Calculated properties

Task: estimate the HISS result for Cl added to a threefold-coordinated Si atom (bonded to three O) near the interface of SiO$_{2}$ with the polar surfaces of 4H-SiC (4.6 Å into the amorphous SiO$_{2}$ from interface 1, the Si face (0001) of 4H-SiC against SiO$_{2}$) (remark: one site in one model; shallow levels aren't counted; a lower structure may be missing).
Answer: stable net charge throughout the forbidden gap of the 4H polytype of SiC 0.00 e